DFT results

PbThTe (space group I4/mmm), wavelength: 1550, thickness: 10; r²SCAN+rVV10; b* -3; chroma C* 4; solar absorptance αs (flat surface) 52 %; T_vis (daylight, 10 nm thick film) 24 %; hyperbolic bandwidth 0.63 eV; polarization-dependent reflectance difference (1550 nm) 46 points